{"formula": "a-Al2O3 functionalized with OH at 7.2 groups/nm²", "case": "surface O atom (bonded to 2 H and Al; donating an H bond to O; 0.7 Å below the adsorbate-free surface's top heavy atom) beside reacted HF (split into F (on Al) and H (on O)), at a coverage of 0.90/nm²", "xc": "PBEsol ΔSCF on r2SCAN+rVV10 geometries", "remark": "its lab check passed, but had no case like this; one small patch, and a learned potential made the glass; the surface is metastable, as it has a lower form; other products may be lower", "core-level O 1s binding energy (from the vacuum level of the adsorbate-free surface, calibrated to one measured line) [eV]": 539.17, "core-level O 1s binding-energy shift (relative to the substrate's own line) [eV]": 3.13}
{"formula": "hydroxyl-terminated hexagonal La2O3(0001) with a surface OH density of 10.0 nm⁻²", "case": "surface O atom (bonded to H and 2 La, and to Mo of the adsorbate; donating an H bond to O; 0.3 Å below the adsorbate-free surface's top heavy atom) beside the adsorbed product of the step O-H* + MoO2Cl2 → O-MoO2Cl* + HCl, at a coverage of 0.83/nm²", "xc": "HSE06 ΔSCF on r2SCAN+rVV10 geometries", "remark": "its lab check passed, but had no case like this; one of several forms of this termination; the surface is metastable, as it has a lower form; the product may have lower forms; a little less sure, as it converged slowly", "core-level O 1s binding energy (from the vacuum level of the adsorbate-free surface, calibrated to one measured line) [eV]": 535.32}
{"formula": "amorphous SiO2 with 2.1 OSiMe3 and 2.1 OH per nm²", "case": "O atom (in CH2O2; bonded to H and C; donating an H bond to O) of reacted HCOOH (turned into C2H5O2 (with CH3 from the slab, on Si)), at a coverage of 0.69/nm²", "xc": "r2SCAN ΔSCF on r2SCAN+rVV10 geometries", "remark": "its lab check passed, but had no case like this; one small patch, and a learned potential made the glass; the surface is metastable, as it has a lower form; other products may be lower", "core-level O 1s binding energy (from the vacuum level of the adsorbate-free surface, calibrated to one measured line) [eV]": 537.40, "core-level O 1s binding-energy shift (relative to the substrate's own line) [eV]": -0.19, "initial-state part of the O 1s shift (relative to the substrate's own line) [eV]": -0.79, "final-state (screening) part of the O 1s shift (relative to the substrate's own line) [eV]": 0.60}
{"formula": "pristine am-InGaZnO4 surface", "case": "surface O atom (bonded to Ga, and to W of the adsorbate; 0.2 Å below the adsorbate-free surface's top heavy atom) beside intact adsorbed WF6, at a coverage of 0.86/nm²", "xc": "HSE06 ΔSCF on r2SCAN+rVV10 geometries", "remark": "its lab check passed, but had no case like this; one small patch, and a learned potential made the glass; partly dissociated, with a bond stretched by over 18%; a bond of the surface opens", "core-level O 1s binding energy (from the vacuum level of the adsorbate-free surface, calibrated to one measured line) [eV]": 538.08, "core-level O 1s binding-energy shift (relative to the substrate's own line) [eV]": 2.04}
{"formula": "clean IrO2(110) slab", "case": "surface O atom (bonded to 3 Ir; 1.1 Å below the surface's top heavy atom; one of 12 alike)", "xc": "PBEsol ΔSCF on r2SCAN+rVV10 geometries", "remark": "its lab check passed, but had no case like this; the thin slab distorts", "core-level O 1s binding energy (from the Fermi level, calibrated to one measured line) [eV]": 530.54, "core-level O 1s binding-energy shift (relative to the substrate's own line) [eV]": -0.06}
{"formula": "Ir(111)-(2×2) with 0.25 ML of O in fcc sites", "case": "O atom (in C5MoO5; bonded to C; O-C 1.13 Å) of reacted Mo(CO)6 (split into C5MoO5 (on Ir and O) and CO (on Ir)), at a coverage of 0.98/nm²", "xc": "PBEsol ΔSCF on r2SCAN+rVV10 geometries", "remark": "its lab check passed, but had no case like this; other products may be lower; a charge-transfer final state, so the main line may lie higher", "core-level O 1s binding energy (from the Fermi level, calibrated to one measured line) [eV]": 532.70}
{"formula": "OH-terminated m-HfO2(-111) (terminal OH: 2.3 nm⁻², bridging OH: 2.3 nm⁻²)", "case": "surface O atom (bonded to Hf, and to Hf of the adsorbate; accepting an H bond from O; level with the adsorbate-free surface's top heavy atom) beside the adsorbed product of the step O-H* + Hf(NEt2)4 → O-Hf(NEt2)3* + HNEt2, at a coverage of 0.76/nm²", "xc": "r2SCAN ΔSCF on r2SCAN+rVV10 geometries", "remark": "its lab check passed, but had no case like this; the product may have lower forms", "core-level O 1s binding energy (from the vacuum level of the adsorbate-free surface, calibrated to one measured line) [eV]": 534.82, "core-level O 1s binding-energy shift (relative to the substrate's own line) [eV]": -0.39, "initial-state part of the O 1s shift (relative to the substrate's own line) [eV]": -0.38, "final-state (screening) part of the O 1s shift (relative to the substrate's own line) [eV]": -0.01}
{"formula": "clean Co(0001)", "case": "O atom (bonded to C, and to Co of the surface) of intact adsorbed HCOOH, at a coverage of 1.19/nm²", "xc": "r2SCAN ΔSCF on r2SCAN+rVV10 geometries", "core-level O 1s binding energy (from the Fermi level, calibrated to one measured line) [eV]": 532.05}
{"formula": "gaseous tris(tert-butoxy)(hydroxy)silane (Si(OH)(OtBu)3)", "case": "O atom (bonded to H and Si), isolated molecule", "xc": "RPBE ΔSCF on r2SCAN+rVV10 geometries", "core-level O 1s binding energy (from the vacuum level, calibrated to one measured line) [eV]": 537.94, "core-level O 1s binding-energy shift (relative to O bonded to 2 H in gaseous H2O) [eV]": -1.96}
{"formula": "bare W(110)", "case": "O atom (in C6H15O3Si; bonded to C and Si, and to W of the surface; one of 2 alike) of reacted Si(OEt)4 (split into C6H15O3Si (on W) and C2H5O (on W)), coverage 0.88 per nm²", "xc": "PBEsol ΔSCF on r2SCAN+rVV10 geometries", "remark": "its lab check passed, but had no case like this; other products may be lower", "core-level O 1s binding energy (from the Fermi level, calibrated to one measured line) [eV]": 532.35}
{"formula": "gaseous dicobalt octacarbonyl (Co2(CO)8)", "case": "O atom (bonded to C; O-C 1.14 Å; one of 6 alike), free molecule", "xc": "HSE06 ΔSCF on r2SCAN+rVV10 geometries", "core-level O 1s binding energy (from the vacuum level, calibrated to one measured line) [eV]": 540.16, "core-level O 1s binding-energy shift (relative to O bonded to 2 H in gaseous H2O) [eV]": 0.26}
{"formula": "clean, distorted cubic TaN(100) surface", "case": "O atom (bonded to C; one of 2 alike) of intact adsorbed Mo(CO)6, at a coverage of 0.65/nm²", "xc": "RPBE ΔSCF on r2SCAN+rVV10 geometries", "remark": "its lab check passed, but had no case like this; the thin slab distorts; the surface is metastable, as it has a lower form; the slab is probably too thin, so it may be 0.4 eV off; a charge-transfer final state, so the main line may lie higher", "core-level O 1s binding energy (from the Fermi level, calibrated to one measured line) [eV]": 532.83}
{"formula": "clean Ru(0001)", "case": "O atom (in C5O5W; bonded to C, and to Ru of the surface; O-C 1.21 Å, O-surface Ru 2.28 Å) of reacted W(CO)6 (split into C5O5W (on Ru) and CO (on Ru)), at a coverage of 0.99/nm²", "xc": "PBEsol ΔSCF on r2SCAN+rVV10 geometries", "remark": "its lab check passed, but had no case like this; other products may be lower", "core-level O 1s binding energy (from the Fermi level, calibrated to one measured line) [eV]": 531.43}
{"formula": "GaAs(110) slab with each top Ga terminated by a single OH and each top As by a single H", "case": "surface O atom (bonded to Ga, and to Hf of the adsorbate; level with the adsorbate-free surface's top heavy atom) beside the adsorbed product of the step O-H* + HfCl4 → O-HfCl3* + HCl, at a coverage of 0.74/nm²", "xc": "PBEsol ΔSCF on r2SCAN+rVV10 geometries", "remark": "its lab check passed, but had no case like this; the surface is metastable, as it has a lower form; the product may have lower forms", "core-level O 1s binding energy (from the vacuum level of the adsorbate-free surface, calibrated to one measured line) [eV]": 534.90}
{"formula": "Mo(110) with one threefold-site O atom per two top-layer Mo atoms (2×1 periodicity)", "case": "O atom (bonded to C, and to 2 Mo of the surface) of intact adsorbed tricarbonyl(1,3-cyclohexadiene)ruthenium, at a coverage of 0.89/nm²", "xc": "PBEsol ΔSCF on r2SCAN+rVV10 geometries", "remark": "its lab check passed, but had no case like this; at best metastable, as a reacted form is lower", "core-level O 1s binding energy (from the Fermi level, calibrated to one measured line) [eV]": 531.62}
{"formula": "Cl-terminated Si(100)-(2×1) (one Cl per dimer atom)", "case": "O atom (in C4H12HfO4; bonded to C and Hf, and to Si of the surface; one of 2 alike) of reacted Hf(OMe)4 (turned into C4H12Cl2HfO4 (with Cl2 from the slab, on Si)), at a coverage of 0.85/nm²", "xc": "r2SCAN ΔSCF on r2SCAN+rVV10 geometries", "remark": "its lab check passed, but had no case like this; other products may be lower", "core-level O 1s binding energy (from the vacuum level of the adsorbate-free surface, calibrated to one measured line) [eV]": 537.91}